Relaxed structures from a DFT study of the aqueous equilibrium [VO(C6H5O2)(OH)(H2O)2]⁺ + C6H6O2 ⇌ [VO(C6H5O2)2(H2O)2]⁺ + H2O; ligand, in any protonation state: catecholate

They can include metastable forms and fragments. Learned potentials proposed many of the starting structures.

A dissolved species (12 C, 14 H, 7 O and 1 V atoms, charge +1, singlet), relaxed in B3LYP-D4 in a continuum of water:
34
pbc="F F F"
V -1.325 2.017 0.139
O 0.777 0.995 -0.137
C 1.074 0.279 0.986
C 2.179 -0.542 1.165
C 2.327 -1.197 2.394
C 1.387 -1.023 3.421
C 0.277 -0.196 3.235
C 0.117 0.452 2.004
O -0.941 1.236 1.728
H 2.904 -0.666 0.358
H 3.189 -1.849 2.551
H 1.52 -1.54 4.374
H -0.472 -0.052 4.016
O -0.876 0.439 -3.183
C -0.854 -0.683 -2.396
C -0.27 -1.882 -2.804
C -0.26 -2.984 -1.941
C -0.835 -2.887 -0.67
C -1.422 -1.687 -0.259
C -1.439 -0.585 -1.119
O -2.011 0.587 -0.739
H 0.184 -1.94 -3.797
H 0.204 -3.917 -2.267
H -0.824 -3.744 0.008
H -1.872 -1.585 0.73
O 0.002 3.583 0.563
O -2.609 2.855 0.485
O -0.856 2.701 -1.743
H -0.408 0.291 -4.021
H 1.345 0.799 -0.901
H -0.774 1.966 -2.406
H 0.918 3.317 0.758
H -0.279 4.163 1.293
H -0.076 3.277 -1.825

A dissolved species (12 C, 16 H, 8 O and 1 V atoms, charge +1, singlet), relaxed in B3LYP-D4 in a continuum of water:
37
pbc="F F F"
V 0.564 1.921 0.683
O -1.376 2.577 -2.395
C -1.985 1.396 -2.061
C -2.732 0.65 -2.972
C -3.325 -0.553 -2.575
C -3.171 -1.013 -1.264
C -2.422 -0.27 -0.347
C -1.831 0.938 -0.736
O -1.134 1.688 0.151
H -2.839 1.021 -3.995
H -3.907 -1.129 -3.298
H -3.631 -1.952 -0.95
H -2.29 -0.608 0.681
O 3.224 -0.468 1.408
C 2.18 -1.296 1.726
C 2.328 -2.681 1.816
C 1.236 -3.484 2.161
C -0.007 -2.901 2.426
C -0.16 -1.516 2.337
C 0.924 -0.706 1.979
O 0.773 0.638 1.92
H 3.308 -3.12 1.613
H 1.365 -4.566 2.226
H -0.862 -3.523 2.703
H -1.117 -1.037 2.548
O 2.637 1.981 0.57
O 0.425 3.204 1.594
O 0.965 0.292 -0.898
O 0.911 3.024 -1.075
H -1.505 2.784 -3.335
H 4.031 -0.973 1.216
H 3.02 1.101 0.829
H 2.989 2.205 -0.308
H 0.38 -0.484 -0.876
H 1.866 -0.07 -0.917
H 0.129 2.953 -1.682
H 1.037 3.973 -0.903

A dissolved species (12 C, 16 H, 8 O and 1 V atoms, charge +1, singlet), relaxed in B3LYP-D4 in a continuum of water:
37
pbc="F F F"
V -1.672 -1.479 0.229
O -1.094 1.87 -1.364
C -1.118 2.263 -0.053
C -1.314 3.585 0.345
C -1.344 3.907 1.707
C -1.182 2.909 2.673
C -0.985 1.582 2.28
C -0.944 1.258 0.92
O -0.713 -0.01 0.509
H -1.449 4.354 -0.419
H -1.5 4.945 2.008
H -1.208 3.16 3.736
H -0.852 0.783 3.012
O 1.707 -2.958 0.706
C 2.222 -1.857 0.069
C 3.435 -1.271 0.433
C 3.911 -0.155 -0.264
C 3.173 0.375 -1.326
C 1.953 -0.207 -1.687
C 1.479 -1.319 -0.993
O 0.272 -1.912 -1.284
H 4 -1.7 1.264
H 4.862 0.296 0.028
H 3.539 1.245 -1.876
H 1.355 0.196 -2.508
O -2.154 -0.608 -1.65
O -2.311 -3.107 -0.96
O -3.041 -1.175 0.932
O -0.928 -2.659 1.313
H -1.27 2.619 -1.957
H 2.289 -3.24 1.431
H -0.067 -1.584 -2.134
H -3.097 -0.613 -1.885
H -1.849 0.334 -1.69
H -1.874 -3.948 -0.747
H -2.253 -3.005 -1.926
H 0.025 -2.871 1.13

A dissolved species (12 C, 14 H, 7 O and 1 V atoms, charge +1, singlet), relaxed in B3LYP-D4 in a continuum of water:
34
pbc="F F F"
V 1.538 1.466 1.046
O 0.933 0.126 -0.802
C 0.931 -1.182 -0.414
C 0.539 -2.264 -1.19
C 0.611 -3.546 -0.63
C 1.073 -3.733 0.681
C 1.464 -2.641 1.458
C 1.384 -1.356 0.909
O 1.71 -0.251 1.603
H 0.183 -2.103 -2.21
H 0.305 -4.407 -1.228
H 1.125 -4.74 1.1
H 1.82 -2.763 2.483
O -1.275 3.087 -0.76
C -1.891 1.911 -0.414
C -3.018 1.42 -1.073
C -3.584 0.204 -0.675
C -3.025 -0.522 0.381
C -1.895 -0.034 1.044
C -1.328 1.183 0.653
O -0.241 1.687 1.288
H -3.44 1.995 -1.901
H -4.465 -0.174 -1.198
H -3.464 -1.473 0.691
H -1.437 -0.584 1.867
O 3.38 1.3 0.045
O 2.138 2.274 2.251
O 1.388 2.86 -0.461
H 0.519 0.291 -1.665
H -1.705 3.492 -1.531
H 3.309 0.932 -0.853
H 4.034 0.748 0.51
H 1.933 3.66 -0.37
H 0.451 3.136 -0.636

A dissolved species with 12 outer waters (12 C, 38 H, 19 O and 1 V atoms, charge +1, singlet), relaxed in B3LYP-D4 in a continuum of water:
70
pbc="F F F"
V -0.899 0.023 1.254
O 1.135 -0.799 0.559
C 1.736 -1.456 1.576
C 2.966 -2.109 1.523
C 3.439 -2.738 2.681
C 2.699 -2.713 3.872
C 1.468 -2.057 3.926
C 0.986 -1.431 2.771
O -0.194 -0.794 2.725
H 3.537 -2.125 0.594
H 4.401 -3.255 2.651
H 3.086 -3.209 4.765
H 0.871 -2.027 4.84
O -1.41 -1.306 -2.226
C -0.946 -2.434 -1.619
C -0.348 -3.488 -2.318
C 0.142 -4.601 -1.622
C 0.03 -4.668 -0.23
C -0.573 -3.62 0.472
C -1.061 -2.504 -0.214
O -1.649 -1.473 0.446
H -0.265 -3.426 -3.405
H 0.613 -5.415 -2.177
H 0.413 -5.535 0.313
H -0.667 -3.647 1.559
O 0.246 1.643 1.581
O -2.197 0.671 1.867
O -0.904 0.77 -0.647
H -1.091 -1.21 -3.174
H 1.545 -0.972 -0.363
H -1.068 0.056 -1.322
H 1.176 1.684 1.215
H -0.199 2.535 1.45
H -0.138 1.345 -0.98
O 1.635 0.56 -3.594
H 2.367 0.878 -4.143
H 1.424 1.291 -2.958
O 2.176 -1.346 -1.713
H 1.726 -2.157 -2.002
H 2.006 -0.684 -2.431
O 2.688 1.838 0.571
H 3.239 2.576 0.939
H 3.215 1.028 0.647
O 1.037 2.227 -1.579
H 1.741 2.137 -0.894
H 0.723 3.167 -1.528
O -3.615 3.515 1.008
H -4.107 4.298 0.718
H -3.689 2.866 0.259
O -4.275 -0.855 -0.236
H -4.672 -1.527 -0.809
H -3.359 -1.165 -0.05
O -5.122 0.098 2.251
H -4.943 -0.298 1.371
H -4.262 0.48 2.49
O -3.566 1.732 -1.04
H -2.605 1.562 -0.985
H -3.952 0.856 -0.812
O -0.976 3.946 1.235
H -0.833 4.561 1.971
H -1.966 3.818 1.175
O 4.051 3.96 1.554
H 4.246 3.889 2.502
H 4.914 4.117 1.138
O -0.467 -0.83 -4.627
H 0.292 -0.254 -4.357
H -1.06 -0.256 -5.135
O 0.089 4.728 -1.183
H -0.351 4.532 -0.32
H -0.626 4.999 -1.777

A dissolved species with 12 outer waters (12 C, 38 H, 19 O and 1 V atoms, charge +1, singlet), relaxed in B3LYP-D4 in a continuum of water:
70
pbc="F F F"
V -0.888 0.092 1.642
O 1.126 -0.851 1.177
C 1.479 -1.721 2.146
C 2.631 -2.503 2.177
C 2.833 -3.348 3.276
C 1.903 -3.405 4.325
C 0.75 -2.616 4.295
C 0.539 -1.774 3.198
O -0.543 -0.987 3.073
H 3.349 -2.452 1.357
H 3.731 -3.969 3.312
H 2.08 -4.07 5.173
H 0.013 -2.646 5.1
O -0.686 -0.726 -1.984
C -0.551 -1.991 -1.49
C 0.017 -3.039 -2.215
C 0.156 -4.301 -1.624
C -0.273 -4.516 -0.31
C -0.844 -3.468 0.419
C -0.99 -2.206 -0.166
O -1.555 -1.179 0.51
H 0.359 -2.857 -3.236
H 0.605 -5.115 -2.196
H -0.16 -5.499 0.153
H -1.182 -3.611 1.447
O 0.324 1.497 2.447
O -2.234 0.82 2.077
O -0.436 1.09 -0.069
H -0.418 -0.619 -2.951
H 1.71 -0.821 0.335
H -0.439 0.491 -0.863
H 1.305 1.345 2.447
H 0.163 2.463 2.181
H 0.325 1.751 -0.169
O -2.806 3.613 1.192
H -2.799 2.722 1.586
H -2.805 3.439 0.227
O 3.673 1.663 -0.105
H 4.583 1.959 -0.257
H 3.576 1.539 0.87
O -0.074 3.943 1.648
H -1.04 3.931 1.442
H 0.382 3.812 0.789
O -0.247 -0.251 -4.503
H 0.539 0.268 -4.728
H -1.024 0.339 -4.682
O -2.546 1.207 -4.776
H -2.404 2.166 -4.77
H -2.957 1.007 -3.907
O 3.023 1.225 2.534
H 3.295 0.342 2.834
H 3.4 1.838 3.186
O -4.522 0.413 0.259
H -5.079 1.2 0.365
H -3.788 0.548 0.886
O -2.194 2.799 -1.469
H -2.743 2.09 -1.87
H -1.607 2.282 -0.881
O 0.096 3.135 -3.051
H 0.205 2.306 -3.543
H -0.783 3.047 -2.612
O 2.54 -0.665 -0.934
H 1.935 -0.478 -1.669
H 3.027 0.18 -0.767
O 1.299 2.939 -0.572
H 1.055 3.05 -1.522
H 2.223 2.599 -0.527
O -3.335 0.321 -2.239
H -2.478 -0.113 -2.052
H -3.817 0.323 -1.378
